Computed values

compound & symmetry & case & functional & remark & result \\
\hline
ZnCdLi₂P₂ & R3m, rhombohedral & neutral point defect V_{P} (next to 1 Cd, 4 Li and 3 Zn), 24-atom cell, from the pure elements & PET-OMat-S (machine-learned potential) & - & formation energy E_f 2.53 eV \\
L12 Fe3Pt & Pm-3m & Co substituting for Fe, 4.17% Co & PBEsol & - & mean density of states in a window of roughly ±0.4 eV centred on E_F 1.101 states/eV per atom; DOS spin polarization near E_F -45.77 %; net spin magnetic moment per cell 66.22 Bohr magnetons; highest spin magnetic moment among all atomic sites 2.756 Bohr magnetons \\
Ti₄CN₃ & Cmmm, orthorhombic & neutral point defect V_{Ti} (next to 1 C and 5 N), 32-atom cell, from the pure elements & r²SCAN & - & formation energy E_f 4.06 eV \\
NiGe & R-3m, rhombohedral & (11-20) surface plane, 9.8 Å film & PW91 & - & mean density of states in a window of roughly ±0.2 eV centred on E_F 0.581 states/eV per atom \\
Bi₄AsTe₄Cl & C2/m, monoclinic & 2D sheet, 2 layers & PBE+D3 & - & conduction band minimum below the vacuum level 4.62 eV \\
SbPO4 & P21/m & sheet, 2 layers & PBE+D4 & - & electron band mass 3.18 m₀ \\
VSc₃KP₄ & P-43m, cubic & neutral point defect Vac_{V}, 36-atom cell & LDA & - & avg. 1NN radial relaxation around the defect (+ outward, − inward) 0.118 angstrom; maximum host-atom displacement 0.171 angstrom \\
FeNi₃ & I4/mmm, tetragonal & - & PBE & - & lattice parameter a 3.540 angstrom; c-axis lattice parameter 7.083 angstrom; D_calc 8.678 g cm⁻³; mean nearest-neighbour distance 2.503 angstrom; minimum nearest-neighbour distance 2.503 angstrom \\
In₄NP₃ & R3m, rhombohedral & (11-20) surface plane, 10.2 Å film & PBEsol & - & conduction band minimum below the vacuum level 4.54 eV \\
NbTa₂C₃ & P-3m1, trigonal & - & PBE & - & theoretical band gap E_g 0.00 eV \\
GeSiN2O & Cc & neutral N interstitial, 30-atom cell & HSE06@PBE & - & theoretical energy gap between occupied and unoccupied states 3.449 eV; net spin magnetic moment per cell 1 Bohr magnetons; highest spin magnetic moment among all atomic sites 0.326 Bohr magnetons \\
In₂AlSc₅N₈ & P2, monoclinic & - & PET-MAD-S 1.6+D3(BJ) (machine-learned potential) & - & aggregate shear-wave velocity V_S 5.090 km s⁻¹; elastic Debye temperature θ_D 750.7 K \\
SnMnAu & F-43m, cubic & neutral point defect V_{Au}, 24-atom cell, from the pure elements & PBEsol & - & formation energy E_f 1.63 eV \\
Be₂HgCdS₄ & P3m1, trigonal & (11-20) surface plane, 5.6 Å film & PBE+D3(BJ) & doubtful: it includes the strain energy of another functional's geometry & specific surface energy 0.50 J/m^2 \\
NbWCN & Pmm2 & Bi substituting for W, 12.5% Bi & PBE & - & lattice parameter a 2.906 angstrom; b-axis length 2.986 angstrom; c-axis lattice parameter 5.133 angstrom; average distance from the dopant site to its 6 nearest neighbors 2.428 angstrom; volumetric strain based on volume per atom 3.095 % \\
InGaAsSb & P3m1 & (11-20) surface, 8.6 Å film & PBEsol & - & specific surface energy 0.47 J/m^2 \\
GeSi₂O₆ & C2, monoclinic & - & HSE03 & - & theoretical band gap E_g 6.40 eV \\
face-centered cubic Mg & - & point defect Au_{Mg}, 1 in 27 & r²SCAN & - & substitution energy E_sub -1.10 eV \\
Zr2AlC MAX phase & P63/mmc & P substituting for C, 1 in 8 & PBEsol & - & mean density of states in a window of roughly ±0.4 eV centred on E_F 0.420 states/eV per atom \\
Pd₃P₂S₈ & P-3m1, trigonal & point defect Sn_{P}, 1 in 4 & PBE+D3(BJ) & - & lattice parameter a 6.775 angstrom; c-axis lattice parameter 7.360 angstrom; average distance from the dopant site to its 4 nearest neighbors 2.444 angstrom; volumetric strain based on volume per atom 0.956 % \\
Sn2SbBr & P-6m2 & (11-20) surface, 4.3 Å film & HSE06 & - & theoretical lowest direct band-gap energy E_dir 0.746 eV \\
rock-salt CsCl & Fm-3m & neutral H interstitial, 32-atom cell, Cs-rich & PET-OMat-S (machine-learned potential) & - & formation energy E_f 2.17 eV \\
HfCaAs₂ & R-3m, rhombohedral & point defect Sc_{Hf}, under -0.5% of biaxial strain in the (0001) plane ({111} on the underlying cubic axes), 1 in 7 & PBE & - & mean density of states in a window of roughly ±0.4 eV centred on E_F 0.175 states/eV per atom \\
HgSnSeTe & R3m, rhombohedral & - & PBEsol+D3 & - & theoretical band gap E_g 0.00 eV \\